Calculated properties

DFT-r2SCAN gives the (20-1) surface of Be2Sn2AsP3 in C2 (remark: may be polar) a surface energy of 1.06 J/m².
DFT-r2SCAN gives a (10-11) slab of Y<sub>2</sub>NiIr<sub>3</sub> in R-3m (non-spin-polarized) a surface energy of 2.05 J/m².
DFT-r2SCAN gives a (01-15) slab of Ga<sub>2</sub>Hf<sub>5</sub>N<sub>3</sub> in R-3m a surface energy of 1.74 J/m².
r2SCAN+rVV10 gives a (40-1) slab of Zn<sub>2</sub>Ge<sub>2</sub>SbAs<sub>3</sub> in C2 a surface energy of 0.82 J/m².